{"compound": "hydroxylated monoclinic HfO2(-111), with 2.3 terminal OH and 2.3 bridging OH per nm², then modified (OH replaced by Cl: 3.1 per nm²)", "system": "recoil ejection of HfCl2 from the surface, kick along the outward normal to the group HfCl2 as a whole with ligands that it shared with its neighbours, which has 5 Hf-O and 3 Cl-Hf bonds to the surface and whose Hf lies 1.83 Å below the highest atom, 1.31 nm² cell at 0 K", "method": "r2SCAN molecular dynamics", "remark": "not checked against measurements", "estimated outward kinetic energy Ek retained by HfCl₂O after ejection by a recoil of 18.42 eV [eV]": 0.45, "estimated outward kinetic energy Ek retained by HfCl₂O after ejection by a recoil of 21.85 eV [eV]": 3.05, "estimated outward kinetic energy Ek retained by HfCl₂O after ejection by a recoil of 27.9 eV [eV]": 7.34}